DFT results

Compound; Case; Functional; Remark; E_seg relative to the middle of the film (negative means favorable) [eV per Sc]
free-standing ZrO₂ slab (parent phase: tetragonal P42/nmc, orientation: (101), cation layers: 6); Sc one cation layer below the outermost, 2 Sc-for-Zr substitution and 1 missing O per 45 Å² cell, nothing adsorbed, axes of the 3.6 × 3.6 × 5.2 Å cell; r²SCAN+rVV10; "this method missed its lab check; the doped film is only metastable; the doped film is only metastable with the dopants in the middle; includes a rearrangement of a face with the dopants in the middle"; -0.475
a free-standing (100) film of 6 cation layers cut from polar orthorhombic (Pca21) Hf0.5Zr0.5O2; polar axis c, Hf and Zr in alternate planes, 1×2 cell, bare, doped with 2 Sc for Hf and 1 O vacancy per 51 Å² cell, dopants in the outermost cation layer at the face with the lower vacuum level before doping; PBEsol on r²SCAN+rVV10 geometries; "the same calculation in r2SCAN+rVV10 missed its lab check; the doped film is only metastable with the dopants in the middle; includes a rearrangement of a face with the dopants in the middle"; -0.623